Calculated properties

| Crystal | System | Theory | Remark | Result |
|---|---|---|---|---|
| pristine C54 TiSi₂(001) | Si atom (bonded to H, and to 2 Si and 2 Ti of the surface) of intact adsorbed Si2H6, surface coverage 0.64 nm⁻² | RPBE ΔSCF on r2SCAN+rVV10 geometries | its lab check passed, but had no case like this; the thin slab distorts; the surface is metastable, as it has a lower form; partly dissociated, with a bond stretched by over 18%; at best metastable, as a reacted form is lower | Fermi-referenced Si 2p3/2 XPS binding energy calibrated to a single measured peak 99.84 eV; Si 2p3/2 chemical shift referenced to the substrate's own Si 2p3/2 line 0.77 eV |
| clean Si(100)-p(2×2) surface with asymmetric dimers | surface Si atom (bonded to H and 3 Si; 0.5 Å below the adsorbate-free surface's top heavy atom) beside intact adsorbed SiHMe3, surface coverage 0.85 nm⁻² | r2SCAN ΔSCF on r2SCAN+rVV10 geometries | its lab check passed, but had no case like this | silicon 2p3/2 ionisation energy referred to the adsorbate-free surface's vacuum level after calibration against a single measured line 104.90 eV; Si 2p3/2 chemical shift referenced to the substrate's own Si 2p3/2 line 0.65 eV; Si 2p3/2 initial-state shift vs. the substrate line 0.63 eV; final-state relaxation term in BE(Si 2p3/2) − BE(substrate Si 2p3/2) 0.02 eV |
| fluorine-terminated (101) surface of α-cristobalite SiO₂ with 4.9 F atoms/nm² | surface Si atom (bonded to F and 2 O, and to O of the adsorbate; 1.5 Å below the adsorbate-free surface's top heavy atom) beside adsorbed atomic O, surface coverage 0.61 nm⁻² | HSE06 ΔSCF on r2SCAN+rVV10 geometries | its lab check passed, but had no case like this; a bond of the surface opens | silicon 2p3/2 ionisation energy referred to the adsorbate-free surface's vacuum level after calibration against a single measured line 110.11 eV; Si 2p3/2 chemical shift referenced to the substrate's own Si 2p3/2 line 0.26 eV |
| bare β-Si3N4(0001) | Si atom (bonded to 4 Cl, and to N of the surface) of intact adsorbed SiCl4, coverage 0.67 per nm² | r2SCAN ΔSCF on r2SCAN+rVV10 geometries | its lab check passed, but had no case like this; the surface is metastable, as it has a lower form; at best metastable, as a reacted form is lower; less sure, as electrons probably drifted into a level that the hole pulls down | silicon 2p3/2 ionisation energy referred to the adsorbate-free surface's vacuum level after calibration against a single measured line 109.82 eV; Si 2p3/2 chemical shift referenced to the substrate's own Si 2p3/2 line 3.01 eV; final-state relaxation term in BE(Si 2p3/2) − BE(substrate Si 2p3/2) -0.57 eV |
| bare amorphous InGaZnO₄ substrate | Si atom (in a molecule with no bond to the surface; bonded to 3 H and Si; one of 2 alike) of intact adsorbed Si2H6, surface coverage 0.86 nm⁻² | r2SCAN ΔSCF on r2SCAN+rVV10 geometries | its lab check passed, but had no case like this; one small patch, and a learned potential made the glass; at best metastable, as a reacted form is lower | silicon 2p3/2 ionisation energy referred to the adsorbate-free surface's vacuum level after calibration against a single measured line 105.93 eV |
| clean Co(0001) | Si atom (in Cl2Si; bonded to 2 Cl, and to 2 Co of the surface) of reacted SiCl4 (split into Cl2Si (on Co) and 2 × Cl (on Co)), surface coverage 1.19 nm⁻² | PBEsol ΔSCF on r2SCAN+rVV10 geometries | its lab check passed, but had no case like this; other products may be lower | Fermi-referenced Si 2p3/2 XPS binding energy calibrated to a single measured peak 100.54 eV |
| clean CoSi₂(111) with the surface stacking sequence Si/Co/Si | Si atom (bonded to 3 H and N) of intact adsorbed SiH3(NEt2), surface coverage 0.91 nm⁻² | RPBE ΔSCF on r2SCAN+rVV10 geometries | its lab check passed, but had no case like this; at best metastable, as a reacted form is lower | Fermi-referenced Si 2p3/2 XPS binding energy calibrated to a single measured peak 101.18 eV; Si 2p3/2 chemical shift referenced to the substrate's own Si 2p3/2 line 1.68 eV |
| gaseous disilane (Si2H6) | Si atom (bonded to 3 H and Si; one of 2 alike), isolated gas-phase molecule | HSE06 ΔSCF on r2SCAN+rVV10 geometries | - | Si 2p3/2 core-electron binding energy (CEBE) relative to vacuum after calibration to a single measured line 106.60 eV; XPS chemical shift of Si 2p3/2 vs. Si bonded to 4 H in SiH₄(g) -0.50 eV |
| clean α-Al₂O₃(0001) surface | Si atom (in Cl5Si2; bonded to 2 Cl and Si, and to 3 O of the surface) of reacted Si2Cl6 (split into Cl5Si2 (on Al and O) and Cl (on Al)), surface coverage 0.73 nm⁻² | PBEsol ΔSCF on r2SCAN+rVV10 geometries | its lab check passed, but had no case like this; other products may be lower | silicon 2p3/2 ionisation energy referred to the adsorbate-free surface's vacuum level after calibration against a single measured line 107.67 eV |
| Si₀.₅Ge₀.₅(100)-2×1 with 1 ML of H (one on every dimer atom) | surface Si atom (bonded to H, Si and Ge, and to F of the adsorbate; level with the adsorbate-free surface's top heavy atom) beside reacted NF3 (split into F2N (on Ge) and F (on Si)), surface coverage 0.82 nm⁻² | r2SCAN ΔSCF on r2SCAN+rVV10 geometries | one random arrangement of the alloy; other products may be lower | silicon 2p3/2 ionisation energy referred to the adsorbate-free surface's vacuum level after calibration against a single measured line 105.28 eV; Si 2p3/2 chemical shift referenced to the substrate's own Si 2p3/2 line 1.32 eV; Si 2p3/2 initial-state shift vs. the substrate line 0.59 eV; final-state relaxation term in BE(Si 2p3/2) − BE(substrate Si 2p3/2) 0.73 eV |
| bare Cu(111) | Si atom (bonded to 2 Cl, and to 3 Cu of the surface) of intact adsorbed SiCl2, coverage 1.14 per nm² | PBEsol ΔSCF on r2SCAN+rVV10 geometries | its lab check passed, but had no case like this; at best metastable, as a reacted form is lower | Fermi-referenced Si 2p3/2 XPS binding energy calibrated to a single measured peak 100.51 eV |
| bare NiSi(010), in the setting Pnma, whose b is the shortest axis | surface Si atom (bonded to 4 Ni and Si, and to N of the adsorbate; level with the adsorbate-free surface's top heavy atom) beside intact adsorbed pyridine, coverage 0.89 per nm² | PBEsol ΔSCF on r2SCAN+rVV10 geometries | its lab check passed, but had no case like this; the thin slab distorts; the surface is metastable, as it has a lower form | Fermi-referenced Si 2p3/2 XPS binding energy calibrated to a single measured peak 99.92 eV; Si 2p3/2 chemical shift referenced to the substrate's own Si 2p3/2 line 0.16 eV |
| Mo(110)-(2×1)-O (θ = 1/2, 3-fold hollow sites) | Si atom (in C3H9Si; bonded to 3 C, and to O of the surface) of reacted SiMe3(OEt) (split into C3H9Si (on O) and C2H5O (on Mo)), surface coverage 0.89 nm⁻² | r2SCAN ΔSCF on r2SCAN+rVV10 geometries | its lab check passed, but had no case like this; other products may be lower | Fermi-referenced Si 2p3/2 XPS binding energy calibrated to a single measured peak 101.11 eV |
| clean Rh(111) | Si atom (bonded to 2 N and 2 C) of intact adsorbed SiMe2(NMe2)2, surface coverage 1.01 nm⁻² | PBEsol ΔSCF on r2SCAN+rVV10 geometries | its lab check passed, but had no case like this; the hole is probably overscreened in this small cell | Fermi-referenced Si 2p3/2 XPS binding energy calibrated to a single measured peak 101.70 eV |
| pristine AlN(10-10) | Si atom (bonded to 2 H and 2 Cl) of intact adsorbed SiH2Cl2, surface coverage 1.08 nm⁻² | HSE06 ΔSCF on r2SCAN+rVV10 geometries | its lab check passed, but had no case like this; at best metastable, as a reacted form is lower; less sure, as electrons probably drifted into a level that the hole pulls down | silicon 2p3/2 ionisation energy referred to the adsorbate-free surface's vacuum level after calibration against a single measured line 108.57 eV |
| (2×2) phase of fcc-site O on Ir(111) at 1/4 ML coverage | Si atom (in ClHSi; bonded to H and Cl, and to O and Ir of the surface) of reacted SiH2Cl2 (split into ClHSi (on Ir and O), OH (with O from the slab, with no bond to the surface) and Cl (on Ir)), surface coverage 0.98 nm⁻² | PBEsol ΔSCF on r2SCAN+rVV10 geometries | its lab check passed, but had no case like this; other products may be lower | Fermi-referenced Si 2p3/2 XPS binding energy calibrated to a single measured peak 100.40 eV |